| Crystal | Space group | Method | Elastic constant C44 [GPa] | Poisson's ratio from the Hill-averaged bulk and shear moduli | Polycrystalline longitudinal sound velocity [km/s] | Transverse acoustic velocity vT in polycrystalline form [km/s] | Elastic-constant Debye temperature TD [K] |
|---|---|---|---|---|---|---|---|
| rhombohedral Lu4IrCuZn2 | R-3m, no. 166 | DFT (PBEsol) | 40.11 | 0.293 | 3.643 | 1.970 | 244.6 |